Simulation summary

## non-crystalline SiO₂ with 4.1 surface OH groups per square nanometer, (1,3-cyclohexadiene)(p-cymene)ruthenium adsorbed on a full inhibitor layer of acetic acid (bound by AcOH + OH* → C2H3O2* + H2O; 3.4 per nm²), 1.45 nm² surface unit cell
r2SCAN+rVV10 results
remark: not checked against measurements; one patch of a glass that a learned potential made; the slab has a lower form
molecular adsorption energy (negative if bound): -0.87 eV

## atomic N adsorbed on Al-terminated θ-CuAl2(001)
rev-vdW-DF2 results
shortest bond from adsorbate N to surface Al: 1.84 Å

## substitutional chlorine impurity (Cl_O) in low-density (5.24 g cm⁻³) amorphous InGaZnO₄, at an O position whose bonds measured 2.02 and 2.04 Å to Zn and 2.22 and 2.23 Å to In before the defect was created
HSE06 (relaxed in HSE06) results
remark: a learned potential made the glass; not checked against measurements; one site in one model
reaction energy of filling the O vacancy (negative if favourable) (from ½Cl2, charge 0 when empty and +1 when filled, Fermi level at the conduction band minimum): -2.61 eV
reaction energy of filling the O vacancy (negative if favourable) (from ½Cl2, charge +2 when empty and +1 when filled, Fermi level at the conduction band minimum): -2.87 eV

## *Ta(NH₂)Cl₃ → *Ta(HCl)(NH)Cl₂ on ε-TaN(101̄1) (N-terminated)
harmonic transition-state theory on r2SCAN+rVV10//rev-vdW-DF2 results
remark: the same calculation in rev-vdW-DF2 missed its lab check on barriers
log10 of the forward rate constant in s⁻¹ (200 °C): -5.3
log10 of the forward rate constant in s⁻¹ (300 °C): -2.0
log10 of the forward rate constant in s⁻¹ (400 °C): 0.3
log10 of the backward rate constant in s⁻¹ (300 °C): 6.7

## Mn–Tl pair (neutral atoms, isolated), lab energies for Mn on stationary Tl, classical scattering off the repulsive wall of the lowest electronic state found
scalar-relativistic r2SCAN results
remark: not checked against measurements
nuclear stopping cross section (at 127 eV): 204 eV Å²
nuclear stopping cross section (at 381 eV): 376 eV Å²
nuclear stopping cross section (at 1269 eV): 692 eV Å²
nuclear stopping cross section (at 3806 eV): 1140 eV Å²

## In-Ga-Zn oxide (amorphous, 5:1:6 metal atomic ratio), O atom (neighbours Zn at 1.87 Å (which has 4 O), Zn at 1.87 Å (4 O), Zn at 1.93 Å (4 O)), sample 3, generated by quenching, no defect introduced
HSE06 ΔSCF on r2SCAN geometries results
remark: not checked against measurements; a learned potential made the glass
core-level O 1s binding-energy shift (relative to its element's mean in the defect-free film): -0.71 eV

## gas-phase reaction CdMe → Cd + Me
a collision-limit estimate on ωB97M(2)//PBE0-D3(BJ) results
remark: not checked against measurements
log10 of an upper bound on the high-pressure rate constant in s⁻¹ (200 °C): 9.9
log10 of an upper bound on the high-pressure rate constant in s⁻¹ (300 °C): 10.8
log10 of an upper bound on the high-pressure rate constant in s⁻¹ (400 °C): 11.5

## gas-phase reaction SiMe4 → SiMe3 + Me
ωB97M(2)//PBE0-D3(BJ) results
bond dissociation enthalpy at 298 K: 393.4 kJ/mol

## pristine NiAl (110) facet, surface Ni atom (bonded to 6 Al and 4 Ni, and to O of the adsorbate; 0.2 Å below the adsorbate-free surface's top heavy atom) beside intact adsorbed OH, adsorbed at a surface density of 1.08 × 10¹⁴ per cm²
PBEsol ΔSCF on r2SCAN+rVV10 geometries results
remark: its lab check passed, but had no case like this
core-level Ni 2p3/2 binding energy (from the Fermi level, calibrated to one measured line): 852.29 eV
core-level Ni 2p3/2 binding-energy shift (relative to the substrate's own line): -0.58 eV

## a 5-atom Ag cluster on bare MgO(100), lowest form found, unreacted with the surface
r2SCAN+rVV10 results
remark: this method missed its lab check
binding energy per atom against isolated adatoms (positive if bound): 1.05 eV
energy to detach one atom as an isolated adatom: 1.41 eV
energy per atom relative to the bulk metal: 1.37 eV
binding energy per atom against free atoms (positive if bound): 1.81 eV
energy to split into adsorbed clusters of 3 and 2 atoms: 1.56 eV

## beta-Si₃N₄ (space group P6₃/m), substitutional Rh impurity at the Si site, μ_tot(q = -3) = 0 μB, μ_tot(q = -4) = 1 μB
HSE06 results
remark: one charge is never the lowest (negative U); the spin is unsure; an unsure charge correction
transition level above valence band (-3/-4): 4.68 eV
transition level below conduction band (-3/-4): 1.09 eV

## gaseous As(OH)⁺, cation of: hydroxoarsenic
ωB97M-V//ωB97X-D3(BJ) results
ground-state spin multiplicity: 2

## bare Ru(0001), reaction [C2H3O2]* + RuCpEt(CO)2 → [C2H3O2]Ru(C5H5)Et(CO)* + CO (RuCpEt(CO)2 = dicarbonyl(cyclopentadienyl)(ethyl)ruthenium) at a full inhibitor layer of acetic acid (bound by AcOH → C2H3O2* + ½ H2; 7.6 per nm²), less one molecule per cell,, 1.57 nm² cell, gas at 10 Pa
transition-state theory on rev-vdW-DF2//r2SCAN+rVV10 results
remark: not checked against measurements; from a constrained structure, not a true saddle; the final products' energy is unknown; with estimated vibrations
log10 of the net rate per site in s⁻¹, ignoring competing reactions (150 °C): -33.0
log10 of the net rate per site in s⁻¹, ignoring competing reactions (250 °C): -27.3
log10 of the net rate per site in s⁻¹, ignoring competing reactions (350 °C): -23.3

## adsorbed CH₃CHC on Sc–Si-terminated ScSi(010) (lattice constants ordered c < a < b)
rev-vdW-DF2 results
remark: this method missed its lab check
formation energy (against CH4(g) and H2(g)): 2.87 eV

## Si(001) with an overlayer of Si₄O₅N₂, N atom (bonded to 1 H at 1.03 Å and 3 Si at 1.78 to 1.84 Å; bonded to the added H; 4.0 Å into the amorphous Si4O5N2 from the interface) at interstitial H (charge +1; 4.9 Å into the amorphous Si4O5N2 from the interface) in a stack
r2SCAN ΔSCF on HSE06 geometries results
remark: atoms' shifts narrowly missed their lab check; one small model of the interface
core-level N 1s binding-energy shift (relative to the mean line inside the amorphous Si4O5N2 without the defect): 3.26 eV

## 1T-ZrS₂ monolayer, free-standing, with one top-side S point vacancy and one Al atom, at the transition state for crossing the sheet
r2SCAN+rVV10 results
height above the sheet's mid-plane: -0.02 Å
Bader charge of Al: 1.16 e
Hirshfeld moment of Al: 0.00 μB
net spin moment: 1 μB
shortest Al-S distance: 2.38 Å
shortest Al-Zr distance: 2.62 Å

## OH/H-terminated Si(100)-(2×1) (one of each per dimer, all OH on the same side of the dimer row), band of the twist of CH2 bonded to C and N (mixed with the rock of CH3 bonded to C; the lower in wavenumber of 2 such; one mode per cell) at the reacting site after the step O-H* + Hf(NEtMe)4 → O-Hf(NEtMe)3* + HNEtMe, 1.2 nm² supercell
r2SCAN+rVV10 results
remark: the product may have lower forms
share of the named motion in the band: 74 %

## clean (001) surface of C54-TiSi₂, tetrakis(dimethylamido)hafnium adsorbed on a full inhibitor layer of 3-hexyne (bound by hexyne → C6H9* + H*; 2.6 per nm²), less one molecule per cell,, cell footprint 1.57 nm², gas pressure set to 10 Pa
transition-state theory on r2SCAN+rVV10 results
remark: not checked against measurements; the slab has a lower form; with estimated vibrations
log10 of the equilibrium fractional coverage by the intact molecule, ignoring reactions (250 °C): -2.1

## surface reaction Mo(cyclo[CCHCHCHCH])(CH₂CHCH₂)(CO)₂_ads → Mo(CH₂CHCH₂)(CO)₂_ads + cyclo[CCHCHCHCH]_ads on Mo(110)
harmonic transition-state theory on r2SCAN+rVV10//rev-vdW-DF2 results
remark: the same calculation in rev-vdW-DF2 missed its lab check on barriers
log10 of the forward rate constant in s⁻¹ (200 °C): 8.2
log10 of the forward rate constant in s⁻¹ (300 °C): 9.0
log10 of the forward rate constant in s⁻¹ (400 °C): 9.6
log10 of the backward rate constant in s⁻¹ (300 °C, per site at unit coverages): 6.5

## 1st intermediate of aq. Ge-O cleavage by H₃PO₄ (GeCl₃-OGeH₃, cluster model for GeO₂), 3 further explicit waters, etchant at 1 mol/L, associative path; at this point: adduct
B3LYP-D4/C-PCM results
Ge-O distance (bond to the leaving group): 1.776 Å

## H₃PO₄-induced splitting of Si(OSiH₃)₃-OSiH₃ (SiO₂ model cluster) at its Si–O bond under aqueous conditions, explicit solvation by 3 further H2O, 1 mol dm⁻³ etchant, by an associative mechanism
PBE0-D3(BJ)/SMD//B3LYP-D4 results
remark: this method missed its lab check; in ωB97M-V/SMD it lies below a neighboring minimum, so is no barrier from that side
Gibbs energy of the first transition state relative to the separated reactants (Si-O forms, 25 °C): 64.8 kJ/mol
Gibbs energy of the third transition state relative to the separated reactants (Si-O breaks, 25 °C): 77.6 kJ/mol

## vacuum-separated HfO₂ (1̄11) slab containing 5 cation layers and constructed from the monoclinic structure (space group P21/c), 4 H₂O adsorbed on each surface per 44 Å² cell
LDA on r2SCAN+rVV10 geometries results
remark: the same calculation in r2SCAN+rVV10 missed its lab check
surface energy (mean of both faces, relative to the crystal and free H2O at 0 K): -0.84 J/m²
energy change from the bare film (per H2O taken up, negative if favorable): -1.522 eV

## CH₃CH(CH₃)NCH₂(ads) → CH₃CH(CH₃)NCH(ads) + H(ads) on CoAl(110) with mixed Al/Co termination
rev-vdW-DF2 results
remark: this method missed its lab check
activation barrier from the adsorbed reactant: 0.04 eV
energy of the transition state relative to the gas-phase reactant: -2.07 eV

## TiN(100) (clean surface), reaction RuCp2 → C10H9Ru* + H* (by C-H scission, with the H going to the surface's N; RuCp2 = bis(cyclopentadienyl)ruthenium) at a full inhibitor layer of ethanol (bound by EtOH → C2H5O* + ½ H2; 6.7 per nm²), less one molecule per cell,, cell footprint 1.78 nm², gas pressure set to 10 Pa
transition-state theory on rev-vdW-DF2//r2SCAN+rVV10 results
remark: not checked against measurements; a lower path may exist; with estimated vibrations
log10 of the reverse rate constant in s⁻¹ (250 °C): 12.0

## TaSi₂ (space group P6₂22), random distribution of interstitial oxygen, concentration of 3.2 per 100 host sites
r2SCAN on PBEsol geometries results
remark: the interstitials may not be on their most stable site
density of states at the Fermi level: 0.31 states/(eV atom)

## aqueous reaction with reactants H₃PO₄ and Si(OH)₃(OHfF₃) and products P(O)(OH)₂(OHfF₃) and Si(OH)₄, 1 M undissociated species in pure water, implicit solvent only
PBE0-D3(BJ)/SMD//B3LYP-D4 results
remark: checked against only a few measurements
Gibbs energy of reaction at 25 °C: -3.8 kJ/mol

## In-Ga-Zn oxide (amorphous, 4:2:3 metal atomic ratio), O atom (bonded to 2 In and 2 Zn at 1.96 to 2.12 Å), sample 4, generated by quenching, no defect introduced
HSE06 on r2SCAN geometries results
remark: such values missed their lab check; a learned potential made the glass
quadrupole coupling C_Q of ¹⁷O: -1.69 MHz

## antipolar orthorhombic (Pbca) HfO2 with Ba on 3.12% of the cation sites and compensating vacancies on 1.56% of the O sites, clamped to the polar phase's (001) plane at -3% biaxial strain, in its own lowest orientation, one quasi-random Hf31BaO63 cell
HSE06 on r2SCAN+rVV10 geometries results
remark: not checked against measurements
calculated band gap (counting any defect levels): 5.80 eV

## fluorite-type CoSi2 (space group Fm-3m), Fe on Co's site
PBEsol results
remark: not checked against measurements
isotropic principal value of the elastic dipole (positive if it expands the crystal): 0.8 eV

## Pt₅CdAs (space group P4/mmm), after r2SCAN structural relaxation
LAK + Boltzmann transport with a constant relaxation time results
remark: the same calculation in r2SCAN missed its lab check on Hall coefficients for a constant mean free path
ordinary weak-field Hall coefficient at 295 K (negative if electron-like) (field along a): 2.79 ×10⁻¹⁰ m³/C
ordinary weak-field Hall coefficient at 295 K (negative if electron-like) (field along c): 1.41 ×10⁻¹⁰ m³/C
ordinary weak-field Hall coefficient at 295 K (negative if electron-like) (averaged over directions): 2.33 ×10⁻¹⁰ m³/C

## unmodified copper (111), ordered monolayer of the phosphonic acid C4H11O3P (R-PO(OH)2 → RPO3H* + ½ H2, R = butyl)
optB88-vdW on rev-vdW-DF2 geometries results
remark: not checked against measurements; a small difference, which magnifies errors
reaction energy per added molecule (on going from 3.64 to 4.55 per nm², negative if favourable): -2.2 eV
reaction energy per added molecule (on going from 4.55 to 5.21 per nm², negative if favourable): -1.4 eV

## gas-phase dissociative ionization e⁻ + MoO2(Me-amd)2 → MoO(Me-amd)2⁺ + O + 2 e⁻, Me-amd: N,N'-dimethylacetamidinato
B2GP-PLYP-D3(BJ)//ωB97X-D3(BJ) results
remark: not checked against measurements
thermochemical threshold energy at 0 K: 10.92 eV